First-principles data

Crystal	Space group	System	measured	Theory	Remark	Result
NiBr2 (nickel bromide)	#166	ultrathin sheet, 3-layer	-	PET-OMat-S+D3(BJ) (machine-learned potential)	-	cleavage energy 0.3 J/m²
PtSnSe4	#12	ultrathin sheet, 1L	-	PBEsol	-	electron affinity 4.7 eV
α-V2O5	Pmmn	-	optical gap = 2.2 eV (orthorhombic, single crystal, optical absorption edge)	HSE06	-	calculated widest gap near the Fermi level 3.228 eV; calculated gap between filled and empty levels 3.228 eV
MoWS2Se2	#6	ultrathin sheet, 1L	-	r2SCAN+D3(BJ)	-	hole mass (harmonic mean over directions) 0.491 m_e
cubic SrTiO3	Pm-3m	neutral Sr vacancy, 35-atom cell	-	r²SCAN	-	mean outward shift of the defect site's first shell of neighbours 0.076 Å; largest shift of a host atom 0.089 Å
R8 silicon	#148	neutral vacancy (site 2 of 2), 32 atoms per supercell	-	optB88-vdW	-	calculated gap between filled and empty levels 0.000 eV
Hf3Ti2Ga3	P63/mcm	neutral Hf-on-Ti antisite, 32-atom cell	-	PBEsol	doubtful	net spin moment of the cell 2.363 μB; largest spin moment on one atom 0.252 μB
In2Al3GaN6	#156	-	-	HSE06	-	calculated widest gap near the Fermi level 1.920 eV; calculated gap between filled and empty levels 1.920 eV
(010) BiSn3Ni3 surface	#8	10.2 Å thick film	-	MACE-MPA-0 (machine-learned potential)	-	surface energy 0.9 J/m²
CdMgSi2As4	#82	substitutional Te impurity at the As site, 1/20 substitution	-	PBEsol	-	calculated widest gap near the Fermi level 0.995 eV; calculated gap between filled and empty levels 0.000 eV
(11-20) Ga5P2As3 surface	#160	3.9 Å thick film	-	r²SCAN	-	surface energy 0.6 J/m²
HfZr2Si3N8	P1	-	-	PBEsol	-	calculated band gap 2.5 eV
TaNb2CN2	Immm	(010) surface, 8.8 Å film	-	PBE	-	density of states within about 0.2 eV of the Fermi level 0.466 states/eV per atom
chalcopyrite CuAlSe2	I-42d	(110) surface, 4.0 Å film	-	r2SCAN+D3(BJ)-ATM	-	electron affinity 3.1 eV
SnGeO4	I-4m2	(100) surface, 3.9 Å film	-	RPBE	-	calculated smallest direct gap 2.457 eV
(11-20) GaAuTe2 surface	#156	8.8 Å thick film	-	LDA	-	mean distance to the nearest neighbour 2.611 Å; distance between the film's outermost nuclei 7.823 Å; shortest distance between two atoms 2.538 Å